Simulation summary

At the rVV10 level, LaFI2 [P6_3/mmc] shows an electron effective mass of 1.60 m_e.